With GGA-PBEsol, we obtain for Al6NbTa in C2/m a volume of 15.6 Å³ per atom.
Calculations on CNNbTi in P4/mmm with PET-MAD-S 1.6 (machine-learned potential) yield a lowest optical phonon at the zone centre (negative if imaginary) of 184.0 cm⁻¹.